Computed values

| Formula | Space group | Case | Theory | Theoretical smallest direct gap [eV] |
|---|---|---|---|---|
| In8SeSTe6 | Cmm2 | uniaxial [010] strain of +3% | HSE06 | 0.445 |
| ZrSeTe | - | sheet | HSE06 | 1.472 |
| In2GaAl2P5 | R3m | +3.6% uniaxial strain along [1-100], other dimensions held | HSE06 | 1.695 |
| CaGe2O5 | P-1 | - | HSE06@PBE | 4.142 |